First-principles data

According to r2SCAN+U, AlU₃O₆(OH)₆ in R3̄ has a ρ of 6.27 g/cc and an E_hull (compound itself excluded from the hull) of 50 meV atom⁻¹.
At the r2SCAN level, RbAlO2 in Fd-3m shows a ρ of 3.71 g/cc and an energy of cohesion of 5.27 eV/atom.
At the r2SCAN level, L10 CoNi in P4/mmm shows a ρ of 9.19 g/cc, an E_hull (compound itself excluded from the hull) of 3 meV atom⁻¹, an energy of cohesion of 4.70 eV/atom and a DOS(EF) of 0.62 per eV per atom.
At the r2SCAN+U level, bismuth iron garnet (BIG) shows a ρ of 7.23 g/cc and an E_hull (compound itself excluded from the hull) of 13 meV atom⁻¹.